Computed values

| formula | space group | case | method | remark | result |
|---|---|---|---|---|---|
| HfTi2N3 | P-3m1 | neutral missing N atom (V(N)) (next to 6 Ti), 24-atom supercell, referenced to the pure elements | PET-MAD-S 1.6 (machine-learned potential) | - | defect formation energy 2.9 eV |
| Ga4NPAs2 | I-4 | O at the N position (O(N)), 1 out of 4 | GGA-PBE | doubtful: it includes the strain energy of another functional's geometry | substitution energy -1.7 eV |
| Ga2AsN | P-4m2 | - | optB88-vdW | - | volume 17 Å³ per atom |
| Ge4STe2Se | Pm | - | rVV10 | - | computed band gap 0.7 eV |